DFT results

Formula & Theory & Remark & Result \\
\hline
Sb2AsS2(20-1) with a Cu2ZnGeTe4(100) overlayer & r²SCAN+rVV10 & - & ideal work of separation (W_sep) 0.20 J/m^2; d_min (film–substrate) 3.33 Å; interface dipole potential step ΔV -0.12 eV \\
I41/amd Sn(101) on Pm-3m HoMg(110) & r²SCAN+rVV10 & - & ideal work of separation (W_sep) 2.11 J/m^2; d_min (film–substrate) 2.89 Å; ΔΦ (Sn relative to HoMg) 0.33 eV \\
Sr(111)–SrF2(110) (fluorite structure) interface & r²SCAN+rVV10 & this method failed a lab check: a work of adhesion's change between two substrates & separation work 0.61 J/m^2; interfacial work of adhesion (bounded above by 2γ of the metal) 0.61 J/m^2 \\
Hf(10-10) with an YAg(110) overlayer & r²SCAN+rVV10 & - & ideal work of separation (W_sep) 2.73 J/m^2; d_min (film–substrate) 2.76 Å; ΔΦ (YAg relative to Hf) -0.57 eV \\
Cd2GeAs4(001) with a LaMg2(111) overlayer & r²SCAN+rVV10 & this method failed a lab check: work of separation & ideal work of separation (W_sep) 1.74 J/m^2 \\
ZnSnAs2(100) with a NdPt2(100) overlayer & r²SCAN+rVV10 & this method failed a lab check: work of separation & ideal work of separation (W_sep) 2.35 J/m^2 \\
hexagonal CdSe(11-20) with a Ti3Ge(110) overlayer & r²SCAN+rVV10 & this method failed a lab check: work of separation & ideal work of separation (W_sep) 1.59 J/m^2 \\
I4/mcm Ta5Ge3(101) on Pnnm CuSe2(010) & r²SCAN+rVV10 & - & ideal work of separation (W_sep) 3.32 J/m^2; d_min (film–substrate) 2.52 Å; ΔΦ (Ta5Ge3 relative to CuSe2) -1.25 eV \\
CdTe(100) with a Ba2ZrO4(001) overlayer & r²SCAN+rVV10 & - & ideal work of separation (W_sep) 0.62 J/m^2; d_min (film–substrate) 2.18 Å; interface dipole potential step ΔV -2.35 eV \\
ZrMo2(111) with a TaSi2(0001) overlayer & r²SCAN+rVV10 & - & ideal work of separation (W_sep) 5.10 J/m^2; d_min (film–substrate) 2.54 Å; ΔΦ (TaSi2 relative to ZrMo2) -0.57 eV \\
Pm-3m LaSn3(111) on R-3m RbLaO2(0001) & r²SCAN+rVV10 & this method failed a lab check: work of separation & ideal work of separation (W_sep) 0.27 J/m^2 \\
MgGeN2(100) with a triclinic HfZrO4(101) [baddeleyite (-101)] overlayer & r²SCAN+rVV10 & - & ideal work of separation (W_sep) 2.25 J/m^2; d_min (film–substrate) 1.82 Å; interface dipole potential step ΔV 0.38 eV \\
AgInTe2(001) with a Pt3Ge(101) overlayer & r²SCAN+rVV10 & this method failed a lab check: work of separation & ideal work of separation (W_sep) 1.68 J/m^2 \\
KAuO2(011) with a PbO(100) overlayer & r²SCAN+rVV10 & - & ideal work of separation (W_sep) 0.35 J/m^2; d_min (film–substrate) 3.07 Å; interface dipole potential step ΔV 0.23 eV \\
IrSi(011) with a HfSi2(001) overlayer & r²SCAN+rVV10 & - & ideal work of separation (W_sep) 2.78 J/m^2; d_min (film–substrate) 2.33 Å; ΔΦ (HfSi2 relative to IrSi) -0.53 eV \\
Cu2CdSiSe4(010) with a ZrPtGe(001) overlayer & r²SCAN+rVV10 & this method failed a lab check: work of separation & ideal work of separation (W_sep) 1.46 J/m^2 \\
Fd-3m La2Zr2O7(110) on Pm-3m Sr3BiN(110) & r²SCAN+rVV10 & - & ideal work of separation (W_sep) 0.82 J/m^2; d_min (film–substrate) 2.29 Å; interface dipole potential step ΔV 0.55 eV \\
orthorhombic perovskite BaTiO3(100) with a SnSe2(0001) overlayer & r²SCAN+rVV10 & - & ideal work of separation (W_sep) 0.44 J/m^2; d_min (film–substrate) 3.36 Å \\
PbF4(001) with a BaS3(001) overlayer & r²SCAN+rVV10 & - & ideal work of separation (W_sep) 1.52 J/m^2; d_min (film–substrate) 2.40 Å; interface dipole potential step ΔV -2.71 eV \\
Sr(111)–GeO2(0001) (quartz structure) interface & r²SCAN+rVV10 & this method failed its lab check & separation work 3.18 J/m^2; interfacial work of adhesion (bounded above by 2γ of the metal) 0.86 J/m^2; equilibrium contact angle 0 deg \\
WSi2(101) with a Ni(111) overlayer & r²SCAN+rVV10 & - & ideal work of separation (W_sep) 4.32 J/m^2; d_min (film–substrate) 2.14 Å; ΔΦ (Ni relative to WSi2) -0.12 eV \\
TiGa3(001) with a Ni3Sn4(001) overlayer & r²SCAN+rVV10 & - & ideal work of separation (W_sep) 2.45 J/m^2; d_min (film–substrate) 2.36 Å; ΔΦ (Ni3Sn4 relative to TiGa3) 0.10 eV \\
CdP2(100) with a CaZnF4(001) overlayer & r²SCAN+rVV10 & - & ideal work of separation (W_sep) 0.49 J/m^2; d_min (film–substrate) 2.64 Å; interface dipole potential step ΔV -0.49 eV \\
ScAl3N4(010) [wurtzite (11-20)] with a Sr3Sn2O7(001) overlayer & r²SCAN+rVV10 & - & ideal work of separation (W_sep) 2.11 J/m^2; d_min (film–substrate) 1.75 Å; interface dipole potential step ΔV 0.00 eV \\